DFT results

Q: What does DFT-PBE give for Pb4Bi2O9 (P-3m1, #164)?
A: The density of states within about 0.4 eV of the Fermi level is 0.129 states/eV per atom.